First-principles data

r2SCAN+U predicts that Sr2NiTaO6 in No. 87 has a volume of 12.1 Å³/atom. r2SCAN predicts that Co4Ir5 in No. 139 has a shear modulus of 137 GPa, a Young's modulus of 351 GPa, a Poisson ratio of 0.28, a density of 17 g/cm³, a hydrostatic bulk modulus of 262 GPa and a universal anisotropy index of 0.40. r2SCAN predicts that Y6Al2CO in No. 225 has an electrons per atom (filled shells, Y 4d) of 2.0, a band centre from the Fermi level (filled shells, Y 4d) of -2.22 eV, an electrons per atom (filled shells, Al 3p) of 2.5, a band centre from the Fermi level (filled shells, Al 3p) of -1.72 eV, an electrons per atom (filled shells, C 2p) of 3.3 and a band centre from the Fermi level (filled shells, C 2p) of -2.66 eV. r2SCAN+SOC predicts that Na4BrCl3 in No. 221 has a valence split off energy of 0.27 eV, a valence spin splitting of 0.00 meV, a valence spin splitting coefficient α of 0.00 eV Å, a conduction spin splitting of 0.00 meV and a conduction spin splitting coefficient α of 0.00 eV Å. r2SCAN shifted to the HSE06 gap gives Ba2ThP2N6 in R-3m a refractive index at 589 nm (across c) of 2.39 and a refractive index at 589 nm (along c) of 2.10. r2SCAN predicts that Mo2AlB2 in No. 127 has a states at the Fermi level per eV per atom of its element (Mo 4d) of 0.92, a states at the Fermi level per eV per atom of its element (Al 3p) of 0.12 and a states at the Fermi level per eV per atom of its element (B 2p) of 0.089. HSE06 predicts that tetragonal spinel copper manganite has a calculated band gap of 0.75 eV. r2SCAN+U+rVV10 gives GdCrBr6 in No. 5 a mean electron mass of 3.00 m_e.